We ran HSE06 ΔSCF on r2SCAN geometries on a Zn atom (neighbours O at 1.89, 1.98, 1.99 and 2.20 Å; nearest metal Ga at 2.82 Å; 2.29 Å from the defect) at an O vacancy (charge +2; the missing O was bonded to 2 Ga and 1 Zn; nearest metals Ga at 1.7 Å, Ga at 2.0 Å, Zn at 2.3 Å, Ga at 2.6 Å and Ga at 2.7 Å) in amorphous gallium-zinc oxide (1:1 Ga:Zn) (remark: not checked against measurements; a learned potential made the glass; without the cell's charged background, about 0.2 eV higher per unit of positive charge) and found that its core-level Zn 2p binding-energy shift (relative to its element's mean in the defect-free film) is 0.99 eV.
We ran LAK ΔSCF on r2SCAN geometries on a Zn atom (with a share of the trapped electrons; neighbours O at 1.86, 1.92 and 1.93 Å; nearest metal Zn at 2.81 Å; 3.41 Å from the defect) at an O vacancy (charge 0; the missing O was bonded to 4 Zn; nearest metals Zn at 1.6 Å, Zn at 1.7 Å, Zn at 1.8 Å, Zn at 2.0 Å and Zn at 3.4 Å) in amorphous indium-zinc oxide (1:5 In:Zn) (remark: not checked against measurements; a learned potential made the glass) and found that its core-level Zn 2p binding-energy shift (relative to its element's mean in the defect-free film) is 0.54 eV.